We ran r2SCAN+rVV10 on Te66S20Ge9Ag5 glass (remark: a learned potential made the glass) and found that its volumetric mass density is 5.326 g/cm3, its tensile modulus is 22.7 GPa, its mean coordination is 2.66, its average bond distance is 2.681 Å and its formation energy per atom (E_form) is 0.0381 eV per atom.
We ran r2SCAN with HSE06's shift on ZnO-Ga2O3-MgO glass (molar ratio 65.9:13.6:20.5) (remark: a learned potential made the glass) and found that its refractive index at 633 nm is 1.946.